First-principles data

Task: estimate the optPBE-vdW result for Ir2AuZn3 [C2/m].
Answer: average DOS within approximately ±0.4 eV of the Fermi level 0.236 states/eV per atom

Q: What does optPBE-vdW give for Au3Cu8 [C2/m]?
A: The average DOS within approximately ±0.4 eV of the Fermi level is 0.293 states/eV per atom.

Task: estimate the rVV10 result for NbSn2Te2S2Se2 [Cm].
Answer: average DOS within approximately ±0.4 eV of the Fermi level 0.399 states/eV per atom and energy relative to the composition-weighted average of NbSn2S4Se2 and NbSn2Te4Se2 in their C2/m forms -8.508 meV per atom

Task: estimate the HSE06 result for a neutral vacant Pt site (next to 5 Pt, 4 Sc and 3 Si) in Sc3Pt7Si4 [P-1] (28 atoms/cell).
Answer: average DOS within approximately ±0.4 eV of the Fermi level 0.322 states/eV per atom

Task: estimate the PBEsol result for CaMg2Bi2 [Fmmm].
Answer: average DOS within approximately ±0.4 eV of the Fermi level 0.177 states/eV per atom

Q: What does HSE06 give for Y3Ag2Ga [P4/mmm]?
A: The average DOS within approximately ±0.4 eV of the Fermi level is 0.506 states/eV per atom.

Q: What does rev-vdW-DF2 give for SnTi2Se6 [P-31m]?
A: The average DOS within approximately ±0.4 eV of the Fermi level is 0.422 states/eV per atom, the VRH shear modulus G is 17.56 GPa, the Hill Young's modulus EH is 45.32 GPa, the single-crystal elastic constant C11 is 87.24 GPa, the single-crystal elastic constant C12 is 34.71 GPa and the single-crystal elastic constant C13 is 22.10 GPa.

Task: estimate the WC result for a neutral vacant La site in LaYCu2 [P4/mmm] (32 atoms/cell).
Answer: average DOS within approximately ±0.4 eV of the Fermi level 0.843 states/eV per atom

Q: What does PBEsol give for a Ni substitutional on Co (next to 4 Si) in Y2Co4Si3P [P4mm] (substituted fraction x = 1/16)?
A: The average DOS within approximately ±0.4 eV of the Fermi level is 0.667 states/eV per atom, the spin polarization near the Fermi level is 5.77 % and the highest spin magnetic moment among all atomic sites is 0.280 μB.

Q: What does LDA give for Ta2RuCo5 [Cmmm]?
A: The average DOS within approximately ±0.4 eV of the Fermi level is 1.151 states/eV per atom.

Q: What does HSE06 give for a neutral vacant Al site (next to 2 Al and 3 Ni) in Y3NiAl3 [P-1] (28 atoms/cell)?
A: The average DOS within approximately ±0.4 eV of the Fermi level is 0.613 states/eV per atom.

Q: What does LAK give for a neutral vacant La site in MgLa2Si2 [P4/mbm] (30 atoms/cell)?
A: The average DOS within approximately ±0.4 eV of the Fermi level is 0.450 states/eV per atom.

Task: estimate the vdW-DF-cx result for Zr3AlC2 MAX phase [P63/mmc].
Answer: average DOS within approximately ±0.4 eV of the Fermi level 0.308 states/eV per atom

Task: estimate the r2SCAN result for neutral H at an interstitial site in Hf6CN2 [P-31m] (27 atoms/cell).
Answer: average DOS within approximately ±0.4 eV of the Fermi level 0.587 states/eV per atom

Task: estimate the MGGAC result for MgHf12Al3 [P4/mmm].
Answer: average DOS within approximately ±0.4 eV of the Fermi level 0.798 states/eV per atom

Task: estimate the r2SCAN+SOC result for LaIrAl6 [P4/mmm].
Answer: average DOS within approximately ±0.4 eV of the Fermi level 0.313 states/eV per atom

Task: estimate the r2SCAN-L result for D022 TaAl3.
Answer: average DOS within approximately ±0.4 eV of the Fermi level 0.180 states/eV per atom

Q: What does MS-B86bl give for a Pt substitutional on Pd in VPd12 [Im-3] (doped with 4.17% platinum)?
A: The average DOS within approximately ±0.4 eV of the Fermi level is 1.213 states/eV per atom.

Task: estimate the HSE06 result for Ni6Sn7Bi [Pm].
Answer: average DOS within approximately ±0.4 eV of the Fermi level 0.310 states/eV per atom

Task: estimate the r2SCAN+rVV10 result for Pt2PdNi4 [R3m].
Answer: average DOS within approximately ±0.4 eV of the Fermi level 0.838 states/eV per atom, spin polarization near the Fermi level -58.46 % and highest spin magnetic moment among all atomic sites 1.085 μB

Q: What does HSE12s give for an Au substitutional on Zn in LaPt2Zn2 [I4/mmm] (substituted fraction x = 1/10)?
A: The average DOS within approximately ±0.4 eV of the Fermi level is 0.373 states/eV per atom.

Q: What does r2SCAN give for Ni6Au2Sn9Pb3 [Pm]?
A: The average DOS within approximately ±0.4 eV of the Fermi level is 0.391 states/eV per atom and the energy relative to the composition-weighted average of Ni3AuSn6 and Ni3AuPb6 in their R-3m forms is 15.18 meV per atom.

Q: What does HSE06 give for a neutral Zn vacancy in Mg3Zn2Sn [P4/mmm] (54-atom cell) (remark: doubtful)?
A: The average DOS within approximately ±0.4 eV of the Fermi level is 0.284 states/eV per atom.

Task: estimate the N12 result for RuPt4Pd [P4/mmm].
Answer: average DOS within approximately ±0.4 eV of the Fermi level 1.350 states/eV per atom